With PBE, we obtain for trigonal zirconium niobium oxide Zr2NbO6 [No. 164] (+3% biaxial strain in the (0001) plane) an εzz (z normal to the (0001) plane) of -3.760 %.
Calculations on Li2TaNbO6 [R3] (+3% biaxial strain in the (0001) plane) with PBE yield an εzz (z normal to the (0001) plane) of -0.617 %.